Computed values

At the r2SCAN+rVV10 level, a substitutional bromine impurity at the selenium site (site 2 of 2) in CrV₂S₄Se₂ (P3m1) (substituted fraction x = 1/8) (remark: doubtful: the cells may be in different spin or electronic states, so their differences needn't come from the stated change) shows a substitutional energy of -0.58 eV.

At the DFT (PBEsol) level, Cd3Hg2SeTe4 (R3m) shows a ΔHf of -0.31 eV atom⁻¹.

At the vdW-DF2 level, In₃Hg₂Li₃Se₃S₅ (P1) shows an average electron effective mass of 0.17 m₀.

At the TASK level, InCu₂Au₃ (Cmmm) shows a density of states N(E) averaged over approximately EF ± 0.4 eV of 0.262 states/eV per atom.

At the r2SCAN+SOC level, In substituting for Ga in La3Ga4Cl (I4/mcm) (1 in 16) shows a density of states N(E) averaged over approximately EF ± 0.4 eV of 0.350 states/eV per atom.

At the DFT-LDA level, PdVTa₄ (Amm2) (remark: doubtful: it includes the strain energy of another functional's geometry) shows a mixing energy relative to V₅Pd and Ta₅Pd in the Cmmm structure of 15.09 meV/atom.

According to r2SCAN meta-GGA, the (100) surface of SrIrSi (P4/nmm) (8.2 Å film) has a vacuum work function of 3.21 eV.

At the HSE12s level, the Ni₂H(101̄1) surface (P3̄m1) (9.6-Å-thick slab) (remark: doubtful: it includes the strain energy of another functional's geometry) shows a specific surface energy of -2.00 J m⁻².

At the r2SCAN meta-GGA level, a substitutional lead impurity at the germanium site in Ni₂Ge (P6₃/mmc) (substituted fraction x = 1/12) shows a cell parameter a of 4.012 Å, a cell parameter along the c axis of 5.069 Å, a doped-site bond distance d_avg, averaged over the 11 nearest neighbours of 2.629 Å and a volume change per atom of 2.369 %.

At the CHGNet 0.3.0 (machine-learned potential) level, MnSc₂MgO₆ (R3̄) (remark: without LO-TO splitting) shows an ω_max(Γ) of 563 cm⁻¹.

According to HSE06 hybrid DFT, the (010) surface of BeZnTe2 (Cm) (4.1 Å film) has an average nearest-neighbour interatomic distance of 2.413 Å, a distance between the top and bottom atomic planes of the slab of 2.737 Å and a minimum atomic pair distance r_min of 2.344 Å.

According to r2SCAN meta-GGA, SnZn₅Ca₃Li₃ (Imm2) has a density of states N(E) averaged over approximately EF ± 0.4 eV of 0.451 states/eV per atom and a highest phonon frequency at q = 0 for the cell used in the calculation of 370.0 cm⁻¹.

According to DFT (PBEsol), a (110) thin film of AlNi₂Ta (thickness of about 13 Å, with substitution of the outermost Ni by Pt) has a vacuum work function of 4.58 eV.

At the r2SCAN meta-GGA level, ZnCd₅Se₃Te₃ (P3m1) shows a cell parameter a of 4.429 Å and a cell parameter along the c axis of 21.82 Å.

At the HSE06 hybrid DFT level, the wurtzite-derived Mg₂SbN₃(1 0 0) surface (10.3-Å-thick slab) shows a computed minimum direct energy gap of 2.745 eV.

At the r2SCAN meta-GGA level, a neutral iridium-site vacancy in Ir₂TiCaGe (I4̄m2) (calculated in a cell of 25 atoms) shows a density of states N(E) averaged over approximately EF ± 0.4 eV of 0.672 states/eV per atom.

At the r2SCAN meta-GGA level, PtNi6Ge (P-6m2) shows a cell parameter a of 5.054 Å and a cell parameter along the c axis of 4.167 Å.

According to DFT (PBEsol), Zr5BSn3 (P63/mcm) has a density of states N(E) averaged over approximately EF ± 0.4 eV of 0.615 states/eV per atom.

According to MACE-MPA-0 (machine-learned potential), the (11-20) surface of Pt2CuZn (R-3m) (6.9 Å film) has a specific surface energy of 1.55 J m⁻².

According to DFT-LDA, a neutral selenium-site vacancy in ZrAg₂Rb₂Se₂Te₂ (C2) (relative to the pure elements, supercell of 36 atoms) (remark: doubtful: it includes the strain energy of another functional's geometry) has a defect formation enthalpy ΔHf of 3.43 eV.

At the HSE12s level, the (010) surface of alpha-PbO2 (Pbcn) (5.9 Å film) (remark: doubtful: it includes the strain energy of another functional's geometry) shows a specific surface energy of 1.02 J m⁻².

At the DFT (PBEsol) level, neutral nitrogen at an interstitial site in ZnNbTi₂ (I4/mmm) (calculated in a cell of 36 atoms) shows a density of states N(E) averaged over approximately EF ± 0.4 eV of 0.969 states/eV per atom.

According to r2SCAN+rVV10, a substitutional sodium impurity at the tantalum site in TaLaBa₂O₆ (R3̄) (substituted fraction x = 1/4) has a maximum site-projected spin moment of 0.437 μB.

At the LAK level, a neutral Cs vacancy (next to 6 H) in Cs5H4Br (C2/m) (30-atom cell) shows a net μ_spin per cell of 1 μB and a maximum site-projected spin moment of 0.053 μB.

According to DFT (PBEsol), a substitutional silicon impurity at the carbon site (site 3 of 4) in TiHf₂C₃ (P3̄m1) (substituted fraction x = 1/24) has a density of states N(E) averaged over approximately EF ± 0.4 eV of 0.178 states/eV per atom.

According to DFT (PBEsol), the (001) surface of CsHgBrI2 (P21/m) (8.2 Å film) has a specific surface energy of 0.05 J m⁻².

According to TASK, a (110) film of VNi (about 9 Å thick ({100} on the underlying cubic axes)) has a density of states N(E) averaged over approximately EF ± 0.2 eV of 1.133 states/eV per atom.

According to HSE06 hybrid DFT, a neutral Pt-on-Zn antisite (site 2 of 3) in La2Pt3Zn4In (P-4m2) (30-atom cell, from the pure elements) (remark: doubtful: it includes the strain energy of another functional's geometry) has a defect formation enthalpy ΔHf of -0.19 eV.

According to WC, Hg₇Cd₅S₁₂ (Pm) (remark: doubtful: it includes the strain energy of another functional's geometry) has a mixing energy relative to CdS and HgS in the R3m structure of 2.432 meV/atom.

According to PET-MAD-S 1.6 (machine-learned potential), Cs2AgGaCl6 (Fm-3m) has an atomic volume of 27.2 Å^3/atom.

At the DFT (PBEsol) level, a neutral arsenic-site vacancy (site 2 of 4) in MoTa₃As₄P₄ (Cm) (calculated in a cell of 36 atoms) shows a density of states N(E) averaged over approximately EF ± 0.4 eV of 0.259 states/eV per atom.

At the DFT (PBEsol) level, the (100) surface of CaCo2Sn2 (I4/mmm) (6.3 Å film) shows a density of states N(E) averaged over approximately EF ± 0.2 eV of 1.038 states/eV per atom, a spin polarization near the Fermi level of -46.86 % and a maximum site-projected spin moment of 0.996 μB.